bare Mo(110), reaction AcOH → C2H3O2* + H* (by C-H scission; AcOH = acetic acid), 1.12 nm² cell
functional: RPBE//r2SCAN+rVV10
remark: not checked against measurements
reaction energy with the products still adsorbed and the surface annealed, referenced to the separated reactants: -0.67 eV

the reaction CCHN* → CHC* + N* on Al/Ni-terminated NiAl(110)
functional: optB88-vdW//rev-vdW-DF2
remark: not checked against measurements
reaction energy E_rxn, non-interacting separate adsorbates: -0.09 eV